Q: What does HSE give for a nitrogen–vacancy defect pair (N_C–V_Si) in 4H-silicon carbide (4H polytype, charge -1, spin 1, on the hexagonal site of C and the quasi-cubic site of Si, about Cs symmetry, nucleus: Si with 4 C at 1.82 to 1.90 Å, 1.82 Å from the atom with the most spin, mean of 2 alike, the higher in isotropic coupling's size of 2 such)?
A: The net spin on the atom (in its Voronoi cell) is 0.005 electrons, the net s spin on the atom (in its PAW sphere) is -0.003 electrons, the net p spin on the atom (in its PAW sphere) is -0.006 electrons and the net d spin on the atom (in its PAW sphere) is 0.009 electrons.

Task: estimate the rev-vdW-DF2 result for the splitting of C2H5* into CH3* and CH2* on the Al3Ti(110) surface with aluminum as the outermost layer.
Answer: C-C distance in the transition state (breaking bond) 2.20 Å, magnitude of the transition state's imaginary frequency (rigid slab) 484 cm-1, net Bader charge on the adsorbate in the transition state -1.35 e and zero-point correction to the forward barrier -0.14 eV